First-principles data

Crystal & Symmetry & System & Method & Remark & Result & measured \\
\hline
Sc5ZrCo6 & Cmmm & - & r²SCAN + spin-orbit coupling & - & m$_{orb}$(Zr) for M ∥ c -0.012 Bohr magnetons; Zr orbital magnetic moment (spin quantization axis along b) -0.011 Bohr magnetons & - \\
TiTaPd$_{6}$ & P4/mmm & - & r²SCAN + spin-orbit coupling & - & orbital moment of Ti for a-axis magnetisation 0.006 Bohr magnetons & - \\
MgPd$_{2}$PtO$_{6}$ & Cmmm & - & HSE06 + spin-orbit coupling & - & intrinsic thermopower at 300 K with a scattering rate proportional to the density of states -239 μV K⁻¹; intrinsic thermopower at 600 K with a scattering rate proportional to the density of states 21 μV K⁻¹; intrinsic thermopower at 900 K with a scattering rate proportional to the density of states 142 μV K⁻¹ & - \\
Ge & - & pair made of substitutional gallium and substitutional aluminum & HSE06 & - & defect magnetic moment μ in the q = 0 state 0 Bohr magnetons & - \\
Mg$_{2}$AuBi & P4/mmm & - & r2SCAN & - & principal component of the electric field gradient at the gold site 11.3 ×10²¹ V/m²; asymmetry parameter of the electric field gradient at Au 0.00 & - \\
NaLi$_{3}$U$_{2}$S$_{6}$ & C2/m & - & r2SCAN & - & saturation magnetisation μ_0M_s 0.19 T & - \\
WCrPt6 & P4/mmm & - & r²SCAN + spin-orbit coupling & - & orbital moment of Cr for a-axis magnetisation 0.072 Bohr magnetons & - \\
PbIr$_{2}$O$_{6}$ & P-31m & - & r2SCAN & - & principal component of the electric field gradient at the iridium site 5.06 ×10²¹ V/m²; asymmetry parameter of the electric field gradient at Ir 0.00; size of the Ir NMR quadrupolar coupling C$_{Q}$ 99.8 MHz; highest pure quadrupole resonance frequency of iridium 49.9 MHz & - \\
Hg$_{3}$ZrS$_{2}$F$_{6}$ & P-3m1 & - & r2SCAN & - & principal component of the electric field gradient at the mercury site -60.0 ×10²¹ V/m²; asymmetry parameter of the electric field gradient at Hg 0.16; size of the Hg NMR quadrupolar coupling C$_{Q}$ 561 MHz; highest pure quadrupole resonance frequency of mercury 282 MHz & - \\
Ti2Fe2RuIrAl2 & P-4m2, No. 115 & 193Ir Mössbauer parameters & r2SCAN & - & quadrupole splitting ΔE$_{Q}$ of Ir -0.59 mm/s; principal component of the electric field gradient at the iridium site -3.78 ×10²¹ V/m²; asymmetry parameter of the electric field gradient at Ir 0.29 & - \\
Mg5Pt2Ga5 & C2/m & - & r2SCAN & - & principal component of the electric field gradient at the platinum site 12.1 ×10²¹ V/m²; asymmetry parameter of the electric field gradient at Pt 0.48 & - \\
tetragonal Bi$_{2}$O$_{2}$Te(112)/tetragonal BaMoO$_{4}$(101) interface & - & - & r²SCAN+rVV10 & - & interfacial dipole energy 1.32 eV & - \\
PtSi$_{3}$P$_{2}$ & P1 & conduction electrons & HSE06 + spin-orbit coupling & - & maximum power factor divided by relaxation time at 600 K with a Seebeck coefficient magnitude of at least 100 μV/K 42 ×10¹⁰ W/(m K² s) & - \\
W$_{2}$CoRh & P4/mmm & - & r²SCAN + spin-orbit coupling & - & orbital magnetic moment of cobalt with spins along [110] 0.098 Bohr magnetons & - \\
ScTi$_{2}$Mn$_{9}$ & R-3m & - & r2SCAN & - & ΔE$_{hull}$ 83 meV atom⁻¹ & - \\
gamma-CuBr & F-43m & on the r2SCAN structure & G0W0@r²SCAN & - & calculated bandgap 2.5 eV & band gap = 3.05 eV (zinc blende, 298 K) \\
Nb$_{14}$WIr & Cmmm & - & r2SCAN & - & asymmetry parameter of the electric field gradient at W 0.26; principal component of the electric field gradient at the iridium site -4.53 ×10²¹ V/m²; asymmetry parameter of the electric field gradient at Ir 0.27; size of the Ir NMR quadrupolar coupling C$_{Q}$ 89.3 MHz; highest pure quadrupole resonance frequency of iridium 45.2 MHz & - \\
K$_{2}$Ir$_{3}$O$_{9}$ & I23 & - & r2SCAN & - & principal component of the electric field gradient at the iridium site -20.7 ×10²¹ V/m²; asymmetry parameter of the electric field gradient at Ir 0.64 & - \\
CuNb3O8 & P21/c & - & r2SCAN & - & Froehlich coupling parameter of the electron polaron 2.80; electron polaron stabilization energy 192 meV; electron-polaron mass m$_{pol}$ 10 m_e & - \\
CaRu$_{2}$O$_{6}$ & Pnma & - & r²SCAN + spin-orbit coupling & - & magnetocrystalline anisotropy K 1.06 MJ/m³; magnetocrystalline anisotropy (MCA) 0.34 meV per magnetic atom & - \\
VWCoIr & Pmmm & - & r2SCAN & - & asymmetry parameter of the electric field gradient at W 0.46 & - \\
K3CuF7 & P4/mbm & - & r2SCAN & - & spin polarisation at the Fermi level -44 % & - \\
NaAuO2 & Cmcm & 197Au Mössbauer spectrum & r2SCAN & - & quadrupole splitting ΔE$_{Q}$ of Au -0.90 mm/s; principal component of the electric field gradient at the gold site -7.86 ×10²¹ V/m²; asymmetry parameter of the electric field gradient at Au 0.69 & - \\
CrNi$_{4}$Zn$_{3}$ & P4/mmm & - & r²SCAN + spin-orbit coupling & - & magnetocrystalline anisotropy K 0.20 MJ/m³; magnetocrystalline anisotropy (MCA) 0.11 meV per magnetic atom & - \\
amorphous LaAlO$_{3}$ & - & copper in an interstitial position, avg. over sites & HSE06 & this method failed its lab check; a learned potential made the glass & ε(+3/+1) − E$_{v}$ 1.15 eV; E$_{c}$ − ε(+3/+1) 4.12 eV & - \\
AgP$_{2}$O$_{6}$ & Cmcm & calculated at 600 K & r2SCAN & - & median MFP of heat-carrying phonons 2.6 nm; κ-weighted median phonon speed 3.0 km/s; thermal-conductivity-weighted median phonon lifetime 0.67 ps & - \\
SrMg$_{5}$Sb$_{4}$ & P-3m1 & - & r²SCAN + spin-orbit coupling & The undoped crystal's own electrons and holes change the coefficient by 10 μV/K or more up to 10¹⁸ per cm³ at 600 K and up to 10¹⁹ at 900 K, and the second set's often at heavier doping and lower temperature too. Those values hang on the gap, and on giving electrons and holes the same relaxation time. r2SCAN usually makes a gap too narrow. HSE06 gives these bands a gap of 0.71 eV & undoped Seebeck coefficient at 300 K -75 μV K⁻¹ & - \\
TaN(10-10) (P-62m)/cubic CdTe(110) interface & - & - & r²SCAN+rVV10 & this method failed a lab check: work of separation & ideal work of separation 1.55 J/m² & - \\
amorphous Al1O0.33N0.78 on monolayer MoS2 & - & - & r²SCAN with hybrid band edges & a learned potential made the glass; this method failed its lab check & valence band offset (barrier for holes) 0.627 eV & - \\
RbLaW$_{2}$O$_{8}$ & C2/m & substitutional vanadium on the tungsten site, most favourable growth environment for this defect, position 4i, (x, y, z) = (0.3, 0, 0.07) & r²SCAN with HSE06 band edges & - & formation energy at the VBM for charge state +1 0.44 eV & - \\
AgIn$_{2}$AsS$_{2}$ & I-4m2 & substitutional gadolinium on the silver site, defect formation energy minimized over growth conditions & r²SCAN+rVV10 with HSE06 band edges & further charges may be stable & formation energy at the VBM for charge state +2 0.10 eV; formation energy at the VBM for charge state +1 0.86 eV; formation energy at the VBM for charge state 0 1.65 eV & - \\
YAu$_{2}$Ge$_{2}$ & I4/mmm & Mössbauer signal from 197Au nuclei & r2SCAN & - & quadrupole splitting ΔE$_{Q}$ of Au -0.94 mm/s; principal component of the electric field gradient at the gold site -8.90 ×10²¹ V/m²; asymmetry parameter of the electric field gradient at Au 0.00 & - \\